Simulation summary

At the r²SCAN level, C_O + H near the interface of amorphous Al2O3 on amorphous In3GaZn2O8 (5.3 Å into the amorphous In3GaZn2O8 from interface 1) (remark: one site in one model; shallow levels aren't counted; the passivant doesn't stay bonded at the defect; includes a wider rearrangement of the stack; its depth differs with its charge) shows a charge state stable throughout the band gap of amorphous In3GaZn2O8 of 7 e.

At the TASK level, interstitial Ga near the interface of amorphous HfO2 on amorphous In3GaZn2O8 (0.0 Å into the amorphous In3GaZn2O8 from interface 2, bonded to 4 O at charge +3, bonded to 1 Ga + 3 O at charge +1) (remark: one site in one model; shallow levels aren't counted; includes a wider rearrangement of the stack) shows a charge state stable throughout the band gap of amorphous In3GaZn2O8 of 3 e.